Computed values

According to r²SCAN, the interface of fcc Al(111) with overlying CsCl-type RuAl(110) (listed from the bottom up, matched at 13:7 surface cells, strained by up to 1.2%, close-packed rows parallel) (remark: an idealized interface) has an areal Bader charge density of the bottom Al of 10.6 e/nm² and a Q_Bader/A of the upper RuAl of -10.6 e/nm².